| formula | space group | case | method | remark | result |
|---|---|---|---|---|---|
| ordered In<sub>0.75</sub>Al<sub>0.25</sub>As | P-43m | O<sub>i</sub> defect, chemically ordered alloy, growth conditions giving the lowest formation energy, Δμ(O) = -4.8 eV with respect to elemental O | r2SCAN+rVV10 with HSE06 band edges | a lower state may be missing; the defect may not keep this charge in a larger cell; not checked against measurements | E<sub>f</sub>(q = +1, E<sub>F</sub> = E<sub>VBM</sub>) 3.42 eV |
| B-Ta2O5 | C2/c | Pt on Ta's site, in the growth that favours it most, with chemical potentials relative to the elements of 0 eV for Pt and -8.07 eV for Ta | r2SCAN with HSE06 band edges | not converged with the cell's size; not checked against measurements | E<sub>f</sub>(q = +3, E<sub>F</sub> = E<sub>VBM</sub>) -0.41 eV |
| alpha-AlF<sub>3</sub> | - | W<sub>Al</sub> defect, using elemental reference phases for the atomic chemical potentials | HSE06 | a hybrid suits this metal reservoir poorly; not checked against measurements | E<sub>f</sub>(q = -2, E<sub>F</sub> = E<sub>VBM</sub>) 26.92 eV |
| bixbyite In2O3 | Ia-3 | interstitial F, in the growth that favours it most, with chemical potentials relative to the elements of -2.84 eV for F | r2SCAN with HSE06 band edges | a lower state may be missing; not checked against measurements | E<sub>f</sub>(q = +1, E<sub>F</sub> = E<sub>VBM</sub>) 2.76 eV; E<sub>f</sub>(q = -1, E<sub>F</sub> = E<sub>VBM</sub>) 3.50 eV; defect formation enthalpy with the Fermi energy at midgap 2.20 eV |
| Dy<sub>2</sub>O<sub>3</sub> (dysprosium oxide) | Ia-3 | Cl<sub>i</sub> defect, under the most favourable growth conditions for the dopant, Δμ_Cl = -1.25 eV relative to the elemental phase | r2SCAN with HSE06 band edges | a lower state may be missing; the guest's 4f shell is frozen; not checked against measurements | E<sub>f</sub>(q = +1, E<sub>F</sub> = E<sub>VBM</sub>) 2.71 eV |
| rhombohedral FOY | - | W<sub>i</sub> defect, under the most favourable growth conditions for the dopant, Δμ_W = 0 eV relative to the elemental phase | r2SCAN with HSE06 band edges | a lower state may be missing; an unsure finite-size correction; not checked against measurements | E<sub>f</sub>(q = +6, E<sub>F</sub> = E<sub>VBM</sub>) -8.83 eV; E<sub>f</sub>(q = +4, E<sub>F</sub> = E<sub>VBM</sub>) -5.96 eV; E<sub>f</sub>(q = +3, E<sub>F</sub> = E<sub>VBM</sub>) -3.72 eV |
| 2H-MoSe<sub>2</sub> | P6<sub>3</sub>/mmc | Zr<sub>Mo</sub> defect, dopant-favourable growth limit, (Δμ_Zr, Δμ_Mo) = (-2.45, 0) eV with respect to the elements | r2SCAN+rVV10 with HSE06 band edges | a lower state may be missing; not checked against measurements | E<sub>f</sub>(q = 0, E<sub>F</sub> = E<sub>VBM</sub>) 1.53 eV |
| rutile (O<sub>2</sub>Ti) | - | Ga<sub>Ti</sub> defect, dopant-favourable growth limit, (Δμ_Ga, Δμ_Ti) = (-3.57, -7.76) eV with respect to the elements | r2SCAN with HSE06 band edges + a polaron self-interaction correction | not checked against measurements | E<sub>f</sub>(q = 0, E<sub>F</sub> = E<sub>VBM</sub>) 1.98 eV |
| 2H-MoTe<sub>2</sub> | P6<sub>3</sub>/mmc | Si<sub>Te</sub> defect, using elemental reference phases for the atomic chemical potentials | HSE06 | a lower state may be missing; not checked against measurements | E<sub>f</sub>(q = -1, E<sub>F</sub> = E<sub>VBM</sub>) 2.56 eV |
| diamond cubic Si | Fd-3m | Br on Si's site, in the growth that favours it most, with chemical potentials relative to the elements of -1.15 eV for Br and 0 eV for Si | r2SCAN with HSE06 band edges | the defect may not keep this charge in a larger cell; not checked against measurements | E<sub>f</sub>(q = +3, E<sub>F</sub> = E<sub>VBM</sub>) 3.66 eV |
| 2H-WSe2 | P63/mmc | interstitial Ru, in the growth that favours it most, with chemical potentials relative to the elements of 0 eV for Ru | r2SCAN+rVV10 with HSE06 band edges | a lower state may be missing; not checked against measurements | E<sub>f</sub>(q = +2, E<sub>F</sub> = E<sub>VBM</sub>) 3.01 eV; E<sub>f</sub>(q = +1, E<sub>F</sub> = E<sub>VBM</sub>) 3.25 eV; E<sub>f</sub>(q = 0, E<sub>F</sub> = E<sub>VBM</sub>) 3.78 eV; E<sub>f</sub>(q = -1, E<sub>F</sub> = E<sub>VBM</sub>) 4.70 eV; E<sub>f</sub>(q = -2, E<sub>F</sub> = E<sub>VBM</sub>) 5.91 eV; defect formation enthalpy with the Fermi energy at midgap 3.78 eV |
| 2H-MoS2 | P63/mmc | Ru on Mo's site, in the growth that favours it most, with chemical potentials relative to the elements of -2.21 eV for Ru and -2.97 eV for Mo | r2SCAN+rVV10 with HSE06 band edges | not checked against measurements | E<sub>f</sub>(q = +2, E<sub>F</sub> = E<sub>VBM</sub>) 1.69 eV; E<sub>f</sub>(q = +1, E<sub>F</sub> = E<sub>VBM</sub>) 1.71 eV; E<sub>f</sub>(q = 0, E<sub>F</sub> = E<sub>VBM</sub>) 2.26 eV; defect formation enthalpy with the Fermi energy at midgap 2.26 eV |
| YAl<sub>3</sub>N<sub>4</sub> (yttrium aluminum nitride) | Cm | W<sub>Al</sub> defect, chemically ordered alloy, 2a site, 4 N neighbors, mean bond length 1.96 Å, elemental reservoirs | HSE06 | not converged with the cell's size; a hybrid suits this metal reservoir poorly; not checked against measurements | E<sub>f</sub>(q = 0, E<sub>F</sub> = E<sub>VBM</sub>) 4.70 eV |
| anosovite-type N<sub>5</sub>Ta<sub>3</sub> | - | Sb<sub>Ta</sub> defect, site 8f (6 N, ⟨d⟩ = 2.09 Å), Δμ(Sb) = 0 eV, Δμ(Ta) = -1.68 eV | r2SCAN with HSE06 band edges | not checked against measurements | E<sub>f</sub>(q = +2, E<sub>F</sub> = E<sub>VBM</sub>) 4.26 eV; E<sub>f</sub>(q = 0, E<sub>F</sub> = E<sub>VBM</sub>) 3.68 eV; E<sub>f</sub>(q = -2, E<sub>F</sub> = E<sub>VBM</sub>) 8.33 eV; defect formation enthalpy with the Fermi energy at midgap 3.68 eV |
| 2H-S<sub>2</sub>W | - | Sn<sub>S</sub> defect, dopant-favourable growth limit, (Δμ_Sn, Δμ_S) = (0, -1.37) eV with respect to the elements | r2SCAN+rVV10 with HSE06 band edges | not converged with the cell's size; not checked against measurements | E<sub>f</sub>(q = +1, E<sub>F</sub> = E<sub>VBM</sub>) 2.31 eV; E<sub>f</sub>(q = 0, E<sub>F</sub> = E<sub>VBM</sub>) 2.38 eV; E<sub>f</sub>(q = -1, E<sub>F</sub> = E<sub>VBM</sub>) 3.05 eV; E<sub>f</sub>(q = -2, E<sub>F</sub> = E<sub>VBM</sub>) 4.18 eV; defect formation enthalpy with the Fermi energy at midgap 2.26 eV |
| 4H-SiC | P63mc | Sr on Si's site, on the 2a site with 4 C neighbours at a mean 1.88 Å, with the pure elements as reservoirs | HSE06 | not checked against measurements | E<sub>f</sub>(q = -2, E<sub>F</sub> = E<sub>VBM</sub>) 10.84 eV |
| monoclinic As<sub>2</sub>Se<sub>3</sub> | - | Sb<sub>As</sub> defect, Wyckoff 4e, CN = 3 (Se), ⟨d⟩ = 2.43 Å, best-case growth for incorporation, μ − μ(element) = -0.38 eV for Sb and 0 eV for As | r2SCAN+rVV10 with HSE06 band edges | not checked against measurements | E<sub>f</sub>(q = 0, E<sub>F</sub> = E<sub>VBM</sub>) 0.11 eV; E<sub>f</sub>(q = -2, E<sub>F</sub> = E<sub>VBM</sub>) 4.11 eV; defect formation enthalpy with the Fermi energy at midgap 0.11 eV |
| polar orthorhombic O<sub>2</sub>Zr | - | C<sub>i</sub> defect, under the most favourable growth conditions for the dopant, Δμ_C = 0 eV relative to the elemental phase | r2SCAN with HSE06 band edges | a lower state may be missing; not checked against measurements | E<sub>f</sub>(q = +4, E<sub>F</sub> = E<sub>VBM</sub>) -5.86 eV; E<sub>f</sub>(q = +3, E<sub>F</sub> = E<sub>VBM</sub>) -2.98 eV; E<sub>f</sub>(q = +2, E<sub>F</sub> = E<sub>VBM</sub>) -0.59 eV; E<sub>f</sub>(q = +1, E<sub>F</sub> = E<sub>VBM</sub>) 2.82 eV; E<sub>f</sub>(q = 0, E<sub>F</sub> = E<sub>VBM</sub>) 5.80 eV; E<sub>f</sub>(q = -1, E<sub>F</sub> = E<sub>VBM</sub>) 9.14 eV |
| alpha-quartz GeO<sub>2</sub> | - | Mg<sub>Ge</sub> defect, dopant-favourable growth limit, (Δμ_Mg, Δμ_Ge) = (-5.38, -3.08) eV with respect to the elements | r2SCAN with HSE06 band edges | not checked against measurements | E<sub>f</sub>(q = +3, E<sub>F</sub> = E<sub>VBM</sub>) -0.93 eV; E<sub>f</sub>(q = +1, E<sub>F</sub> = E<sub>VBM</sub>) 3.34 eV; E<sub>f</sub>(q = 0, E<sub>F</sub> = E<sub>VBM</sub>) 5.50 eV; E<sub>f</sub>(q = -2, E<sub>F</sub> = E<sub>VBM</sub>) 10.54 eV |
| ZnInGaO<sub>4</sub> (zinc indium gallium oxide) | R3m | Au<sub>i</sub> defect, under the most favourable growth conditions for the dopant, Δμ_Au = 0 eV relative to the elemental phase | r2SCAN with HSE06 band edges | a lower state may be missing; the guest may have taken a host atom's site; an unsure finite-size correction; not checked against measurements | E<sub>f</sub>(q = +3, E<sub>F</sub> = E<sub>VBM</sub>) -0.28 eV |
| α-SnO | P4/nmm | interstitial Zn, in the growth that favours it most, with chemical potentials relative to the elements of -0.41 eV for Zn | r2SCAN+rVV10 with HSE06 band edges + a hydrogenic model with r2SCAN's band mass | an unsure finite-size correction; a lower state may be missing; not checked against measurements | E<sub>f</sub>(q = +1, E<sub>F</sub> = E<sub>VBM</sub>) 2.69 eV; E<sub>f</sub>(q = 0, E<sub>F</sub> = E<sub>VBM</sub>) 2.95 eV |
| wurtzite AlN | - | Zn<sub>Al</sub> defect, dopant-favourable growth limit, (Δμ_Zn, Δμ_Al) = (0, -2.23) eV with respect to the elements | r2SCAN with HSE06 band edges | not checked against measurements | E<sub>f</sub>(q = -1, E<sub>F</sub> = E<sub>VBM</sub>) 3.85 eV; defect formation enthalpy with the Fermi energy at midgap 1.05 eV |
| C-type O<sub>3</sub>Y<sub>2</sub> | - | K<sub>i</sub> defect, under the most favourable growth conditions for the dopant, Δμ_K = 0 eV relative to the elemental phase | r2SCAN with HSE06 band edges | a lower state may be missing; not checked against measurements | E<sub>f</sub>(q = +1, E<sub>F</sub> = E<sub>VBM</sub>) -0.46 eV; defect formation enthalpy with the Fermi energy at midgap 2.37 eV |
| α-TeO2 | P41212 | interstitial Li, in the growth that favours it most, with chemical potentials relative to the elements of -2.97 eV for Li | r2SCAN with HSE06 band edges | a lower state may be missing; not checked against measurements | E<sub>f</sub>(q = +1, E<sub>F</sub> = E<sub>VBM</sub>) -1.21 eV; defect formation enthalpy with the Fermi energy at midgap 0.88 eV |
| zincblende AlAs | F-43m | Cr<sub>Al</sub> defect, dopant-favourable growth limit, (Δμ_Cr, Δμ_Al) = (-0.02, -0.48) eV with respect to the elements | r2SCAN with HSE06 band edges | not checked against measurements | E<sub>f</sub>(q = +1, E<sub>F</sub> = E<sub>VBM</sub>) 0.89 eV; E<sub>f</sub>(q = 0, E<sub>F</sub> = E<sub>VBM</sub>) 1.44 eV; E<sub>f</sub>(q = -1, E<sub>F</sub> = E<sub>VBM</sub>) 2.76 eV; E<sub>f</sub>(q = -2, E<sub>F</sub> = E<sub>VBM</sub>) 4.90 eV; defect formation enthalpy with the Fermi energy at midgap 1.44 eV |
| ferroelectric LiNbO<sub>3</sub> | - | As<sub>Nb</sub> defect, dopant-favourable growth limit, (Δμ_As, Δμ_Nb) = (0, -4.9) eV with respect to the elements | r2SCAN with HSE06 band edges | not checked against measurements | E<sub>f</sub>(q = +4, E<sub>F</sub> = E<sub>VBM</sub>) -3.14 eV; E<sub>f</sub>(q = +3, E<sub>F</sub> = E<sub>VBM</sub>) -1.82 eV; E<sub>f</sub>(q = +2, E<sub>F</sub> = E<sub>VBM</sub>) -0.66 eV; E<sub>f</sub>(q = +1, E<sub>F</sub> = E<sub>VBM</sub>) 0.41 eV; E<sub>f</sub>(q = 0, E<sub>F</sub> = E<sub>VBM</sub>) 1.44 eV; E<sub>f</sub>(q = -1, E<sub>F</sub> = E<sub>VBM</sub>) 5.43 eV |
| zircon (O<sub>4</sub>SiZr) | - | Y<sub>Si</sub> defect, dopant-favourable growth limit, (Δμ_Y, Δμ_Si) = (-8.33, -7.11) eV with respect to the elements | r2SCAN with HSE06 band edges | not converged with the cell's size; not checked against measurements | E<sub>f</sub>(q = +3, E<sub>F</sub> = E<sub>VBM</sub>) 2.44 eV; E<sub>f</sub>(q = +2, E<sub>F</sub> = E<sub>VBM</sub>) 2.77 eV; E<sub>f</sub>(q = -1, E<sub>F</sub> = E<sub>VBM</sub>) 7.36 eV; defect formation enthalpy with the Fermi energy at midgap 4.13 eV |
| zincblende GaP | - | O<sub>P</sub> defect, dopant-favourable growth limit, (Δμ_O, Δμ_P) = (-3.37, -0.88) eV with respect to the elements | r2SCAN with HSE06 band edges | not checked against measurements | E<sub>f</sub>(q = +1, E<sub>F</sub> = E<sub>VBM</sub>) 1.11 eV; E<sub>f</sub>(q = 0, E<sub>F</sub> = E<sub>VBM</sub>) 2.40 eV; E<sub>f</sub>(q = -1, E<sub>F</sub> = E<sub>VBM</sub>) 4.01 eV; defect formation enthalpy with the Fermi energy at midgap 2.24 eV |
| GeSi3 | P-4m2 | Be on Si's site, an ordered alloy, on the 2g site with 2 Si + 2 Ge neighbours at a mean 2.38 Å, in the growth that favours it most, with chemical potentials relative to the elements of 0 eV for Be and 0 eV for Si | r2SCAN with HSE06 band edges | not checked against measurements | E<sub>f</sub>(q = 0, E<sub>F</sub> = E<sub>VBM</sub>) 2.25 eV; E<sub>f</sub>(q = -1, E<sub>F</sub> = E<sub>VBM</sub>) 2.30 eV; E<sub>f</sub>(q = -2, E<sub>F</sub> = E<sub>VBM</sub>) 2.61 eV; defect formation enthalpy with the Fermi energy at midgap 1.69 eV |
| wurtzite OZn | P6<sub>3</sub>mc | Mn<sub>i</sub> defect, under the most favourable growth conditions for the dopant, Δμ_Mn = -0.68 eV relative to the elemental phase | r2SCAN with HSE06 band edges | a lower state may be missing; an unsure finite-size correction; not checked against measurements | E<sub>f</sub>(q = +4, E<sub>F</sub> = E<sub>VBM</sub>) -2.58 eV; E<sub>f</sub>(q = +3, E<sub>F</sub> = E<sub>VBM</sub>) -2.42 eV |
| ordered Ga<sub>0.125</sub>Al<sub>0.875</sub>N | Cm | Na<sub>Ga</sub> defect, chemically ordered alloy, growth conditions giving the lowest formation energy, Δμ(Na) = -0.15 eV, Δμ(Ga) = -0.27 eV with respect to elemental Na and Ga | r2SCAN with HSE06 band edges | not checked against measurements | E<sub>f</sub>(q = -2, E<sub>F</sub> = E<sub>VBM</sub>) 9.05 eV; defect formation enthalpy with the Fermi energy at midgap 3.82 eV |
| hexagonal La2O3 | P-3m1 | interstitial Ni, with the pure elements as reservoirs | HSE06 | a lower state may be missing; a hybrid suits this metal reservoir poorly; not checked against measurements | E<sub>f</sub>(q = 0, E<sub>F</sub> = E<sub>VBM</sub>) 2.80 eV; E<sub>f</sub>(q = -2, E<sub>F</sub> = E<sub>VBM</sub>) 12.60 eV |